Calculated properties

Formula & Case & Functional & Remark & Result \\
\hline
(0001) surface of β-Si$_3$N$_4$ terminated by OH (6.0 nm⁻²) and NH (6.0 nm⁻²) & etch step (*N)2(*NH)SiF + HF(g) + H2O(g) → (*N)2SiF2···*NH2 + H2O(g) (HF adding across the Si-N back bond (to *NH), with H2O as the proton's relay), 1.50 nm² surface cell & r2SCAN+rVV10 & the surface is metastable, as it has a lower form & change in the cell's outward dipole (at the transition state, from the surface before the step) 0.26 e Å; change in the cell's outward dipole (after the step, with any gaseous product gone, from the surface before the step) 0.13 e Å \\
gaseous ZrCl3(dmp) & name: trichloro(3-dimethylaminopropyl)zirconium & binary-encounter-Bethe (BEB) theory on Hartree-Fock orbitals with an ωB97M-V threshold & not checked against measurements; Hartree-Fock's electronic state may differ from DFT's & peak total electron-impact ionization cross section 27.4 Å²; electron energy at the peak of the ionization cross section 75 eV \\